Compound	Case	Theory	Remark	Pt displacement from the ideal lattice site [Å]
zinc-blende gallium arsenide	Pt(Ga) center, charge state -1	r2SCAN	rough, as its electronic state depends on the k-points	0.03